First-principles data

formula  system  method  remark  result
originally adsorbate-free NiSi(010) (space group setting Pnma, shortest cell edge b) after an uptake of 7.1 H atoms/nm²  reaction 1/2 H2(g) → H(surface), 1.13 nm² supercell  rev-vdW-DF2//r2SCAN+rVV10  not checked against measurements; a rebuilt layer, which a real surface needn't reach; the starting surface has a lower form  avg. reaction energy, zero to current coverage -0.41 eV; mean ΔE_rxn from 3.5 nm⁻² up to this coverage -0.32 eV
isolated neutral Pd–Pt atom pair  lowest-lying state found, central collision (b = 0), energy in the centre-of-mass frame  scalar-relativistic ωB97M-V  not checked against measurements  classical turning point at 300 eV 0.974 Å; classical turning point at 1000 eV 0.740 Å; classical turning point at 3000 eV 0.545 Å
a Si dangling bond (backed by three O) near the interface of SiO2 on Si(001) (model 2)  2.6 Å into the amorphous SiO2 from interface 1, total charge 0, reaction: Si-H + NH3 → Si-NH2 + H2  HISS + transition-state theory with a kT/h prefactor  one path at one site in one model; an end point may not be fully relaxed; more than one step, with one saddle converged; not checked against measurements  log10(kf/s⁻¹) with zero-point energy correction at 125 °C -13.2; log10(kf/s⁻¹) with zero-point energy correction at 400 °C -2.3; log10 k_−1 (k_−1 in s⁻¹, reverse step, ZPE-corrected) at 125 °C -19.0; log10 k_−1 (k_−1 in s⁻¹, reverse step, ZPE-corrected) at 400 °C -5.8
(10-10) slab in vacuum with 6 cation layers cleaved from bulk wurtzite GaN (space group P6_3mc)  2×1 slab model with a 33 Å² cross section, 2 HCl added to each of its two faces  r2SCAN+rVV10  not checked against measurements  fraction of the bulk polar displacement present at the slab centre, along the bulk polar direction 100 %; magnitude of the cation off-centring relative to the anions, parallel to the surface, at the centre of the film 0.641 Å; out-of-plane cation–anion polar displacement magnitude δ⊥ at the film center 0.000 Å
SiH3(NiPr2) adsorbate on clean α-quartz SiO2(0001), siloxane-terminated  molecularly adsorbed at 0.70 per nm²  rev-vdW-DF2//r2SCAN+rVV10  not checked against measurements  ΔE_ads (negative means binding) -0.40 eV
antipolar orthorhombic (Pbca) HfO2 doped with 18.8 cat.% Sc, charge-compensated by oxygen vacancies on 4.69% of the O sites  zero pressure, one Hf26Sc6O61 SQS  DFT-PBEsol  not checked against measurements; the polar phase is strongly distorted; a more distorted form of the stress-free polar phase is lower  total energy relative to the ferroelectric orthorhombic phase (Pca21) -9.1 meV per formula unit
sapphire (alumina)  Ge substituting for Al complexed with an Al-site vacancy, charge 0, spin 1, about C1 symmetry, nucleus: O with 3 Al at 1.77 to 1.85 Å, 3.11 Å from the atom with the most spin  r2SCAN on HSE06 geometries  the ground state is unsure  ¹⁷O nuclear quadrupole coupling e²Qq/h -0.97 MHz; Voronoi spin population of the atom 0.127 electrons
amorphous indium zinc oxide with an atomic In:Zn ratio of 1:5  O atom (of a hydroxyl; neighbours Zn at 1.95 Å (which has 4 O), In at 2.23 Å (5 O); H at 0.996 Å; 1.0 Å from the defect) at interstitial H (charge -1; as a hydroxyl; nearest metals Zn at 2.4 Å, Zn at 2.5 Å, In at 2.6 Å, Zn at 2.7 Å and In at 2.9 Å)  DFT-r2SCAN  not checked against measurements; a learned potential made the glass; it may ionize in a larger cell; metals trap two of the electrons, and in HSE06 such forms are almost never as stable as charge +1; without the cell's charged background, about 0.2 eV higher per unit of positive charge; with the core hole its sign may differ  initial-state O 1s core-level binding energy shift relative to the O average in the defect-free film -0.40 eV; initial-state chemical shift of the O 1s XPS binding energy from the same atom's defect-free value -0.35 eV